Computed values

With SCAN+rVV10, we obtain for TeO2 (Pmc21) a ΔE_f of -1.15 eV per atom. When TeO2 (P41212) is measured, the formation enthalpy is -77.3 kcal/mol (298 K).

Calculations on CsZnI3 (Cmc21) with PBEsol+D3(BJ) (remark: doubtful: it relaxed to a cell whose proportions differ from the given one's by over 8%) yield a ΔE_f of -1.33 eV per atom.

Calculations on SnSiC3 (R-3m) with r2SCAN+rVV10 yield a ΔE_f of 0.78 eV per atom.

Calculations on Y2RuSi2 (P4/mbm) with r2SCAN+rVV10 yield a ΔE_f of -0.84 eV per atom.

Calculations on Co2TiSi2 (I4/mmm) with GGA-PBEsol yield a ΔE_f of -0.69 eV per atom.

With r2SCAN+rVV10, we obtain for ZrRu4Si3 (P4/mmm) a ΔE_f of -0.73 eV per atom.

With HSE, we obtain for Sc2HfC2 (Immm) a ΔE_f of -0.71 eV per atom.

With MS-B86bl, we obtain for W2ZnSe4 (Fd-3m) a ΔE_f of 0.12 eV per atom.